When BaRbAs (space group P4/nmm, #129) is calculated with r2SCAN (remark: without LO-TO splitting), the top optical phonon is 122 cm-1.

When Ta2TiSi2C5 (space group P3m1) is calculated with OFR2, the volume is 12.4 Å³/atom.

When LuOF (space group P21/c) is calculated with LDA (remark: doubtful: it includes the strain energy of another functional's geometry), the energy of formation is -4.16 eV/atom.

We ran HSE06 on cubic Ba2RuGaO6 (space group Fm-3m) (remark: not the ground state) and found that its energy of formation is -2.05 eV/atom.